{"compound": "RuCoSi₄", "space_group": "R-3m", "method": "PBE", "remark": "doubtful: it includes the strain energy of another functional's geometry", "formation energy from the elements [eV atom⁻¹]": -0.35}
{"compound": "InAl₂GaSe₆", "space_group": "R3", "method": "MACE-MPA-0 (machine-learned potential)", "formation energy from the elements [eV atom⁻¹]": -0.58}
{"compound": "PdCo₃", "space_group": "P-6m2", "method": "PBE", "formation energy from the elements [eV atom⁻¹]": 0.08}
{"compound": "KFeHf₂O₆", "space_group": "Amm2", "method": "WC", "remark": "not the ground state; doubtful: it includes the strain energy of another functional's geometry", "formation energy from the elements [eV atom⁻¹]": -2.45}